Calculated properties

## CuFeMg$_{14}$O$_{16}$ (P4/mmm)
PBEsol results
density of states within about 0.4 eV of the Fermi level: 0.197 states/eV per atom
largest spin moment on one atom: 3.749 μB

## P (Cmce), +2.4% biaxial strain in the (010) plane
PBE+D3(BJ) results
lowest optical phonon at the zone centre (negative if imaginary): 104.6 cm⁻¹

## CsCu$_{2}$I$_{3}$ (Cmcm)
PBE+SOC results
calculated smallest direct gap: 2.117 eV

## CuNiZr (P$\bar{6}$2m), +1.5% strain along [1$\bar{1}$00], no Poisson relaxation
PBE results
density of states within about 0.2 eV of the Fermi level: 0.752 states/eV per atom
energy relative to the unstrained cell: 1.912 meV/atom
uniaxial stress, positive in tension: 2.789 GPa